An In atom (bonded to 5 O; 3.17 Å from the defect) at interstitial H (charge -1; as a hydroxyl; nearest metals Zn at 2.1 Å, Ga at 2.3 Å, Ga at 2.5 Å, In at 2.9 Å and In at 3.2 Å) in amorphous InGaZnO4 quenched at 270 K/ps was studied in r2SCAN (remark: not checked against measurements; a learned potential made the glass; metals trap two of the electrons, and in HSE06 such forms are almost never as stable as charge +1; includes a lasting rearrangement of the glass; without the cell's charged background, about 0.2 eV higher per unit of positive charge; with the core hole its sign may differ), where its In 1s binding energy shift in the initial-state approximation, relative to the In mean in the pristine film equals -0.04 eV and its ΔEB(In 1s, initial state) with respect to the same site in the defect-free cell equals -0.10 eV.

ZrO2 (polar orthorhombic Pca2₁) doped with Dy on 6.25% of the cation sublattice and charge-balanced by vacancies on 1.56% of O sites (zero stress, single Zr30Dy2O63 SQS, homogeneous polarization switching via Pbcm, O ions crossing the cation planes) was studied in r²SCAN+rVV10 (remark: not checked against measurements), where its polarization switching barrier equals 131.4 meV per formula unit, its energy of the switched state relative to the initial state, with the dopant sites unchanged equals 2.6 meV per formula unit and its switched charge density along c divided by two (Ps) equals 66.5 μC/cm2.

Within HSE06 on r²SCAN+rVV10 geometries, an unsupported 6-cation-layer Hf0.5Zr0.5O2 (001) slab cleaved from the tetragonal P42/nmc phase (2×1 periodicity, adsorbate-free, plane-by-plane Hf/Zr alternation, hkl relative to a 3.6 × 3.6 × 5.2 Å cell) (remark: this method missed its lab check; it may have no barrier to the lower form; only metastable; the k-mesh can miss a band edge) is found to have an IE from the bulk valence band edge (two-face mean) of 8.94 eV.

rhombohedral Ba2N (dibarium nitride) (space group R-3m) (r2SCAN-relaxed structure) was studied in r²SCAN + Boltzmann transport with a constant mean free path (remark: this method missed its lab check; without dispersion, so weakly bound layers or chains may lie too far apart; so anisotropic that a polycrystal's value can lie far from the mean), where its 1/(e·abs(mean RH)) at 295 K equals 0.490 ×10²² cm⁻³ and its 295 K Hall mobility per nm of MFP equals 3.26 cm²/(V s).